DFT results

compound; symmetry; system; theory; remark; result
HF on amorphous HfO2 with 6.7 OH/nm²; -; molecularly adsorbed at 0.84 per nm²; RPA+rSE@PBEsol//r2SCAN+rVV10; "not checked against measurements; partly dissociated, with a bond stretched by over 18%; one small patch, and a learned potential made the glass; at best metastable, as a reacted form is lower in r2SCAN+rVV10"; adsorption energy, negative when adsorption is favourable -0.85 eV
MoF4* on Mo(321); -; -; detailed balance with unit sticking on optB88-vdW//rev-vdW-DF2; "the same calculation in rev-vdW-DF2 missed its lab check on binding energies; some starts fell apart, so it may be short-lived"; "base-10 logarithm of the desorption rate constant in s⁻¹ at 200 °C -35.8; base-10 logarithm of the desorption rate constant in s⁻¹ at 300 °C -26.2; base-10 logarithm of the desorption rate constant in s⁻¹ at 400 °C -19.5"
gaseous Te(tBu)⁻; -; singlet, anion of: (tert-butyl)tellurium; ωB97X-D3(BJ); -; tellurium–carbon distance (centre to ligand) 2.182 angstrom
gaseous Ag(O2CH); -; name: (formato)silver; r2SCAN-D4//ωB97X-D3(BJ); not checked against measurements; "vertical ionization potential 9.37 eV; first adiabatic ionization energy 9.14 eV; vertical electron affinity 1.31 eV; adiabatic electron affinity (AEA) 1.47 eV; vertical detachment energy (VDE) of the anion 1.72 eV"
tungsten disilicide; I4/mmm; vacancy-assisted Au migration, substitutional on the W site, paired with V_W; r2SCAN; "not checked against measurements; an upper bound; activation energies built on it missed their lab check"; "migration barrier within the (001) plane 6.93 eV; upper limit on the migration energy for diffusion in all three dimensions 7.91 eV; maximum saddle-point energy of the dopant-moving jumps, with the lowest dopant–vacancy pair as zero 2.23 eV"
α-quartz SiO2; P3221; Li on Si's site; r2SCAN; this charge state isn't settled; "dNN(Li–O) at q = -2 1.82 angstrom; distance of the Li atom from the lattice site, charge -2 0.16 angstrom; dNN(Li–O) at q = -3 1.87 angstrom; distance of the Li atom from the lattice site, charge -3 0.23 angstrom"
clean Si(001)-2×1, strained by +3.0% in its plane; -; reaction Ga (adatom) + Si (top layer) → Ga (top layer) + Si (adatom) (an adatom's exchange into the top layer), 2.51 nm² cell; r2SCAN+rVV10; "not checked against measurements; a bare dimer is flat rather than buckled in some state; on this stretched face a flat dimer may be lower"; "activation energy Ea 1.48 eV; activation energy of the reverse reaction 1.54 eV"
aqueous cleavage of the Al-O bond of Al(OH)2(H2O)-OSi(OH)3 (a cluster model of a silicate of Al) by acetic acid; -; 3 additional explicit water molecules, 1 M etchant, pathway in which the metal first binds the incoming group; PBE0-D3(BJ)/SMD//B3LYP-D4; "this method missed its lab check; the metal has fewer neighbors than in many solids, so may react far more easily than its film; the metal may hold too few waters; ωB97M-V's barriers on metals are below measured ones; forms with a further bridge, which can be much lower, were left out"; "ΔG‡ at 25 °C (maximum rise in G from the reactants or any prior on- or off-path minimum) 36.2 kJ mol⁻¹; lg(k/s⁻¹) per bond from Eyring theory at 25 °C and c(etchant) = 1 mol/L 6.5"
gaseous HfH⁻; -; triplet, anion of: hafnium monohydride; ωB97M-V//ωB97X-D3(BJ); the singlet is spin-contaminated, so the true gap is probably about twice this; S–T gap E_singlet − E_triplet (without ZPVE) 0.21 eV
pre-reaction complex of the gas-phase reaction MoO2Br2 + SiH(NH2)3 → MoH(O)2Br + SiBr(NH2)3; -; "singlet; second reactant: a molecular model of a hydride on nitride; surface modeled: silicon nitride"; PW6B95-D3(BJ)//ωB97X-D3(BJ); not checked against measurements; ΔH_298 with respect to the isolated reactants -63.3 kJ mol⁻¹
strontium-doped Hf0.25Zr0.75O2 in the polar Pca2_1 phase, Sr on 3.12% of cation sites with compensating V_O on 1.56% of O sites; -; fully relaxed (zero stress), one Zr24Hf7SrO63 SQS realization, single ferroelectric domain, Voigt axes 1 ∥ long lattice vector and 3 ∥ P counted from fluorite; PBEsol; not checked against measurements; "elastic stiffness C44 80 GPa; elastic stiffness C55 78 GPa; elastic stiffness C66 110 GPa"
gaseous Nb(O)H2; -; name: dihydridooxoniobium; binary-encounter-Bethe (BEB) theory on Hartree-Fock orbitals with an ωB97M-V threshold; "not checked against measurements; Hartree-Fock's electronic state may differ from DFT's"; "rate coefficient for ionization by electron impact (Maxwell–Boltzmann distribution, k_BT_e = 2 eV) 2.5e-16 m³/s; rate coefficient for ionization by electron impact (Maxwell–Boltzmann distribution, k_BT_e = 3 eV) 1.8e-15 m³/s; rate coefficient for ionization by electron impact (Maxwell–Boltzmann distribution, k_BT_e = 5 eV) 1.1e-14 m³/s; rate coefficient for ionization by electron impact (Maxwell–Boltzmann distribution, k_BT_e = 10 eV) 5.3e-14 m³/s"